HISS run on rhombohedral Ti3Zr3Au2 (space group R32, rhombohedral) finished: theoretical energy band gap = 0.00 eV
AK13 run on Cd4Mg3Se2Te5 (space group R3m) finished: harmonic mean of the directional hole effective masses = 0.527 m0
DFT-LDA run on monoclinic Hf2ZrSnSe8 (space group C2/m, monoclinic) finished: density of states within about 0.4 eV of the Fermi energy = 0.232 states/eV per atom
DFT (r2SCAN) run on trigonal SrAg2SeTe (space group P3m1, trigonal) finished: average electron effective mass = 0.14 m0